Computed values

RbIn2TlSe4 in P-6m2, +2% biaxial strain in the (10-10) plane by r2SCAN (remark: without LO-TO splitting) -> highest phonon wavenumber at q = 0 (without LO–TO splitting) 205 cm-1